compound, symmetry, system, theory, ionization potential [eV], experiment
Ca2Ta2O7(001) surface, P2_1, -, DFT-r2SCAN, 6.43, -
TaNS, R-3m, (0001) surface, DFT-r2SCAN, 6.69, -
Zn2SiO4(110) surface, I-42d, -, DFT-r2SCAN, 7.94, -
In5F12(110) surface, Im-3, -, r2SCAN+rVV10, 5.30, -
BePO2N, P21, (10-1) surface, DFT-r2SCAN, 7.06, -
AcAs(100) surface, Fm-3m, -, r2SCAN+rVV10, 3.74, -
Ga2Te5, P21/c, (001) surface, r2SCAN+rVV10, 5.10, -
HfGeSe3, Pnma, (001) surface, r2SCAN+rVV10, 5.43, -
TaO(AsO4), Pnma, (100) facet, DFT-r2SCAN, 8.98, -
CuAuAs2Te2(110) surface, P2_1/c, -, r2SCAN+rVV10, 5.07, -
Ca3(PO4)2, R-3m, (0001) surface, DFT-r2SCAN, 4.87, -
Mo2O3(111) surface, Ia-3, -, r2SCAN+U, 4.63, -
TiGeO4, P2/c, (11-1) surface, DFT-r2SCAN, 7.66, -
Mg2Mo3O8, P63mc, (11-20) surface, r2SCAN+U, 6.05, -
NaTaO2(0001) surface, P6_3/mmc, -, DFT-r2SCAN, 2.81, -
InSBr(100) surface, P2_1/c, -, DFT-r2SCAN, 7.23, -
GaGeCN(11-20) surface, P3m1, -, DFT-r2SCAN, 5.51, -
AgCd4P11(110) surface, F-43m, -, DFT-r2SCAN, 5.32, -
MgHgCd2Se4, I-42m, (102) surface, r2SCAN+rVV10, 6.00, -
spinel ZnCo2O4(100) surface, -, nonmagnetic calculation, DFT-r2SCAN, 4.62, -
LiLuMg12Se13S, P3m1, (11-20) surface, r2SCAN+rVV10, 4.34, -
SiC(610) surface, Pbca, -, DFT-r2SCAN, 5.66, "SiC (cubic, F-43m): ionisation energy = 7 eV (photoemission threshold)"
LaOBr(001) surface, P4/nmm, -, DFT-r2SCAN, 7.41, -
CaGa2O4(130) surface, Pnma, -, DFT-PBEsol, 5.99, -
KNaAl2Te4, P4/mcc, (110) surface, r2SCAN+rVV10, 3.78, -
MgCdSn2P4(100) surface, I-4, -, r2SCAN+rVV10, 5.19, -
PbSn3O8, Immm, (100) surface, r2SCAN+rVV10, 7.69, -
BiIn2Te4(121) surface, I4/m, -, r2SCAN+rVV10, 4.61, -
MgSiAs2(011) surface, C222, -, DFT-r2SCAN, 5.30, -
KAuS(100) surface, Ccc2, -, DFT-r2SCAN, 2.86, -
BeGaAsTe(110) surface, Pna2_1, -, r2SCAN+rVV10, 5.40, -
Cu2AgSi3P3S3(10-10) surface, P31m, -, DFT-r2SCAN, 5.16, -